DFT results

[HSE] BaCo6S8 [R-3]: theoretical minimum direct energy gap = 0.94 eV
[r²SCAN] monoclinic sodium aluminum neptunium oxide (NaAlNpO5) [C2/c, No. 15]: theoretical minimum direct energy gap = 1.96 eV, theoretical E_g (with SOC) = 1.64 eV
[HSE] monoclinic barium manganese sulfide (BaMnS3) [C2/c, No. 15]: theoretical minimum direct energy gap = 0.85 eV
[GW (G₀W₀@r2SCAN)] rhombohedral BaSrNF [R3m, No. 160]: theoretical minimum direct energy gap = 3.13 eV, quasiparticle renormalization factor Z at the VBM = 0.72, quasiparticle weight at the conduction band minimum = 0.81, theoretical E_g (with SOC) = 2.93 eV, theoretical lowest direct energy gap with spin–orbit effects = 3.12 eV
[HSE] ferrobustamite (Ca5FeSi6O18): theoretical minimum direct energy gap = 4.06 eV
[HSE] monoclinic sodium manganese hafnium sulfide (Na2MnHfS4) [P2/m, No. 10]: theoretical minimum direct energy gap = 1.55 eV, theoretical E_g (with SOC) = 1.52 eV
[HSE] triclinic sodium lithium titanium chloride (Na2LiTiCl6) [P1, No. 1]: theoretical minimum direct energy gap = 2.78 eV
[HSE] monoclinic rubidium samarium thulium telluride (Rb3SmTm2Te6) [C2/m, No. 12] (remark: 4f levels left out): theoretical minimum direct energy gap = 2.63 eV, theoretical E_g (with SOC) = 1.65 eV, theoretical lowest direct energy gap with spin–orbit effects = 2.50 eV
[HSE] tetragonal Cs2NaBrF6 [I4/mmm, No. 139]: theoretical minimum direct energy gap = 4.77 eV, theoretical E_g (with SOC) = 4.60 eV
[HSE] monoclinic LiCo(SeO4)2 [C2/m, No. 12]: theoretical minimum direct energy gap = 2.54 eV
[HSE] Cs2Na2ZrTe4 [C222]: theoretical minimum direct energy gap = 2.51 eV, theoretical E_g (with SOC) = 2.47 eV, theoretical lowest direct energy gap with spin–orbit effects = 2.47 eV
[HSE] monoclinic ordered Na2.5Li0.5MnCO7P [Pm, No. 6]: theoretical minimum direct energy gap = 5.09 eV
[HSE] monoclinic cesium lanthanum plutonium oxide (Cs2LaPu3O12) [C2/m, No. 12]: theoretical minimum direct energy gap = 2.51 eV
[HSE] rhombohedral barium dysprosium oxide (Ba3Dy4O9) [R32, No. 155] (remark: 4f levels left out): theoretical minimum direct energy gap = 4.71 eV
[HSE] cubic francium potassium europium bromide (Fr2KEuBr6) [Fm-3m, No. 225]: theoretical minimum direct energy gap = 1.82 eV
[HSE] wurtzite HgS [P63mc]: theoretical minimum direct energy gap = 0.46 eV, theoretical E_g (with SOC) = 0.43 eV, theoretical lowest direct energy gap with spin–orbit effects = 0.43 eV; vs experiment: HgS (cinnabar (alpha), P3121): band gap = 2.1 eV (direct); HgS (α (trigonal)): band gap = 2.0 eV